PBEsol+D3 gives MgCdSn2O6 in R3 (remark: doubtful: it includes the strain energy of another functional's geometry) a formation enthalpy of -1.92 eV per atom.
DFT (PBEsol) gives Ni4Co2AuIn3 in Pm a magnetic moment of 0.40 μB/atom.
PET-OMat-S (machine-learned potential) gives IrCo2Pt in R-3m an elastic tensor component C44 of 92.94 GPa, a Poisson's ratio νH in the Hill approximation of 0.240, a vL (polycrystal) of 4.634 km/s, a shear sound speed (polycrystalline) of 2.709 km/s and a Debye temperature (elastic) of 377.8 K.
ωB97X predicts that Pb2HfZrO6 in R-3 (remark: doubtful: the step to a band edge, which was taken from another method's bands, may not hold here) has an absorption edge at α = 10 μm⁻¹ of 8.707 eV, an optical reflectivity at a wavelength of 589 nm of 10.61 %, a RI at 589 nm of 1.966 and a RI at 193 nm of 2.190.
vdW-DF2 gives the neutral H_i defect in Pb5SSe3Te in I4mm (30 atoms per supercell, pure elements as reference) (remark: doubtful: it includes the strain energy of another functional's geometry) a formation energy of 2.19 eV.
hybrid DFT (HSE06) gives Y4Sb2PBi in P4/mmm a calculated band gap of 0.00 eV.
DFT (r2SCAN) predicts that a (11-20)-oriented Sc2N surface in P63mc (8.0-Å-thick slab) has a calculated band gap of 0.00 eV.
DFT (PBEsol) gives the neutral v_Ga defect (13-fold site) in BaRhPd2Ga4 in R-3m (32 atoms per supercell, pure elements as reference) a formation energy of 1.58 eV.
r2SCAN+SOC gives Pb substituting for Ti in Ti4O5 in I4/m (1 in 16) a DOS near EF (about ±0.4 eV) of 0.450 states/eV per atom.
HSE12 predicts that CuIn2AsS2 in I-4m2 has a calculated smallest direct gap of 0.990 eV.
hybrid DFT (HSE06) gives YAgCuIn in F-43m a DOS near EF (about ±0.4 eV) of 0.274 states/eV per atom.
DFT (r2SCAN) gives copper molybdate-III (remark: not the ground state; doubtful: two programs disagree under PBEsol) a magnetic moment of 0.17 μB/atom.